{"compound": "In3AlAs2Sb2", "space_group": "#156", "system": "at 6 gigapascals", "method": "rev-vdW-DF2", "calculated VBM–CBM gap [eV]": 0.0}
{"compound": "H2HgNCl", "space_group": "Pmma", "system": "+1% uniaxial strain along [010], other dimensions held", "method": "r2SCAN+rVV10", "strain energy [meV/atom]": 0.138, "uniaxial tensile stress (negative in compression) [GPa]": 0.464}
{"compound": "NiAgAl2", "space_group": "Fm-3m", "method": "HSE06", "calculated VBM–CBM gap [eV]": 0.0}
{"compound": "SrSn2Ge2", "space_group": "#164", "method": "r2SCAN", "electrical resistivity at 300 K [μΩ cm]": 34}